compound & space group & case & functional & remark & electron effective mass [mₑ] \\
\hline
CdF6MnPb & P312 & - & DFT-PBEsol & - & 0.65 \\
O6Sc2TiV & R3 & - & DFT (r2SCAN) & not the ground state; doubtful & 3.19 \\
CaSrSc4O8 & P-31m & - & DFT (r2SCAN) & - & 0.47 \\
CH4N2Se & Pmc2_1 & applied [100]–[001] shear of +3.6% & rVV10 & - & 2.24 \\
AlGaInN3 & P3m1 & - & SCAN & - & 0.15 \\
Br3F & Cmc2_1 & external pressure of 6 GPa & r2SCAN+D3(BJ) & - & 0.37 \\
Hf2S7SeZr2 & P3m1 & uniaxial strain ∥ [0001]: +1% & rev-vdW-DF2 & - & 0.61 \\
ecandrewsite (O3TiZn) & - & ε_biax = +1% in the (0001) plane & mBJ & doubtful & 3.19 \\